MgGaAlSeSTe₂ (P1, No. 1)
functional: SevenNet-0 (machine-learned potential)
incompressibility: 27 GPa

Cd₅ZnSe₃STe₂ (Cm, No. 8)
functional: HSE06
mean bond length at the Se site for 4-fold coordination: 2.655 Å
mean bond length at the S site for 4-fold coordination: 2.581 Å